DFT results

When HCOO adsorbed on the Ru(10-15) surface with 1.8 preadsorbed acetylacetonate ligands per nm² (1.69 nm² cell, acac: acetylacetonate) is calculated with rev-vdW-DF2 (remark: this method missed its lab check on clean surfaces; the clean surface's cell may differ in width), the coverage-induced change in adsorption energy from the clean surface (positive if weaker) is -0.18 eV.
We ran r²SCAN-D4//ωB97X-D3(BJ) on the product complex of the gas-phase ligand exchange Sc(MeCp)3 + AlCl3 → Sc(MeCp)2Cl + Al(MeCp)Cl2 (multiplicity: singlet) (remark: not checked against measurements) and found that its H_rel (298 K, separated reactants as zero) is -177.4 kJ mol⁻¹.
We ran PW6B95-D3(BJ)//ωB97X-D3(BJ) on the gas-phase protolysis VOCl3 + (CH3)3CNH2 → VO((CH3)3CNH)Cl2 + HCl (remark: the same calculation in ωB97M-V missed its lab check on activation energies) and found that its ΔH‡(298 K) relative to separated reactants on the singlet surface is 42.9 kJ mol⁻¹.
We ran optB88-vdW on rev-vdW-DF2 geometries on an ordered monolayer of the amine C10H6F17N (R-NH2 → RNH2*, R = 1H,1H,2H,2H-perfluorodecyl) on unpassivated (010) face of β-Ga2O3 (packing density 2.91 molecules/nm², 2 per supercell) (remark: this kind of calculation missed its lab check; such changes were mostly too negative) and found that its work function change upon coating (vacuum level shift, no band bending) is -1.35 eV.
We ran r²SCAN+rVV10 on a free-standing rutile (P42/mnm) TiO2(110) slab with 6 cation layers (unpassivated slab, 2×1 in-plane supercell, 2 Lu in place of Ti and 1 missing O per 38 Å², dopants in the second cation plane) (remark: not checked against measurements) and found that its solution energy (taking up bixbyite Lu2O3 and giving off rutile TiO2) is 0.839 eV per Lu and its doping-induced change in the vacuum level difference (dopant-side surface minus opposite surface) is 0.27 eV.
We ran r²SCAN molecular dynamics on the recoil ejection of HfCl3 from the surface of amorphous HfO2 slab, bare before O was replaced by 2 Cl at 5.0 per nm² (2.429 eV recoil of HfCl3 as a whole along the outward surface normal, 1 Hf-O and 2 Hf-Cl bonds to the surface, Hf 1.94 Å below the highest atom, 1.19 nm² cell, 0 K, single trajectory, departing fragment = kicked atoms plus any ligands still attached, minus any atoms that broke away) (remark: may be off, as the trajectory didn't conserve energy well; a learned potential made the glass) and found that its fragment magnetic moment from atomic-sphere integration, t = 41.04 fs is 0.00 μB, its fragment magnetic moment from atomic-sphere integration, t = 92.04 fs is 0.00 μB, its fragment magnetic moment from atomic-sphere integration, t = 152.04 fs is 0.00 μB, its fragment magnetic moment from atomic-sphere integration, t = 239.04 fs is 0.00 μB, its fragment magnetic moment from atomic-sphere integration, t = 356.03 fs is 0.00 μB and its fragment magnetic moment from atomic-sphere integration, t = 500.03 fs is 0.00 μB.
When an O atom (neighbours Ga at 1.88 Å (which has 4 O), In at 2.03 Å (5 O), In at 2.11 Å (3 O); 3.15 Å from the defect) at an O vacancy (charge 0; the missing O was bonded to 1 In and 2 Ga; nearest metals In at 1.6 Å, Ga at 1.6 Å, Ga at 2.5 Å, Ga at 3.3 Å and Ga at 3.6 Å) in reduced-density amorphous InGaZnO4 (ρ = 4.75 g cm⁻³) (1 eV broadening applied, energy calibrant: measured ZnO peak) is calculated with r²SCAN with half a core hole (remark: not checked against measurements; a learned potential made the glass; includes a lasting rearrangement of the glass), the X-ray absorption cross-section σ at O K-edge peak 1 of 4 is 0.91 Mb, the σ_peak (O K-edge, 2nd of 4 peaks) is 1.34 Mb, the O K-edge NEXAFS cross section at the 3rd of 4 maxima is 0.58 Mb and the peak absorption cross section σ_peak at the oxygen K edge (4th peak out of 4) is 0.58 Mb.
We ran r²SCAN on α-In2Se3-type In2SSe2 QL, atomic order S-In-Se-In-Se (bottom first) (AbCaB (6-fold/6-fold, centred middle anion) vs. polar phase with 4-fold metal at bottom, variable cell) (remark: not checked against measurements) and found that its energy relative to the polar form is 48.02 meV per 5-atom cell.
We ran DD-PBE0 on HSE06 geometries on the O_C–S_C center in 4H-SiC (4H polytype, charge +1, spin 1/2, on the hexagonal site of C and the hexagonal site of C, about C1 symmetry, nucleus: Si with 3 C at 1.83 to 1.85 Å and 1 S at 2.17 Å, 4.55 Å from the atom with the most spin) (remark: probably depends on the cell's size; sensitive to the k-mesh; rough, as it's sensitive to the k-mesh; the isotropic part lacks core polarization) and found that its ²⁹Si a_iso is -48.5 MHz and its ²⁹Si anisotropic hyperfine parameter b (with A∥ = a + 2b) is -1.02 MHz.
We ran r²SCAN on the N_i–N_i center in AlN (charge +1, C1 symmetry, local vibrational mode: the 2nd highest of 3, shared by the defect's N and N) and found that its proportion of the vibrational mode's kinetic energy carried by one atom of the defect's nitrogen pair is 0.62, its normalised kinetic energy distribution (KED) weight in the mode for a neighbouring N atom 1.41 Å away from the defect's N is 0.18, its modal KE fraction on the other defect N is 0.16, its fractional contribution to the kinetic energy of the mode from one aluminum atom located 1.78 Å from the defect nitrogen is 0.02 and its inclination to the c axis of the motion of one atom of the defect's nitrogen pair is 50 degrees.
When S on O's site next to interstitial O in alpha-quartz SiO2 (P3221) (charge +1, spin 1/2, about C1 symmetry, nucleus: Si with 4 O at 1.58 to 1.69 Å, 2.82 Å from the atom with the most spin) is calculated with HSE (remark: the isotropic part lacks core polarization), the ²⁹Si a_iso is 3.98 MHz and the ²⁹Si anisotropic hyperfine parameter b (with A∥ = a + 2b) is -0.96 MHz.
When an O atom (bonded to 2 In and 1 Ga; 3.10 Å from the defect) at an O vacancy holding one H (charge +1; as H on metal; the missing O was bonded to 1 In and 2 Ga; nearest metals Ga at 1.7 Å, In at 2.0 Å, Ga at 2.6 Å, Ga at 3.3 Å and In at 3.4 Å) in amorphous In-Ga oxide (In:Ga = 1:2) is calculated with r²SCAN (remark: such values missed their lab check; a learned potential made the glass), the ¹⁷O C_Q is 5.21 MHz and the η (EFG) is 0.53.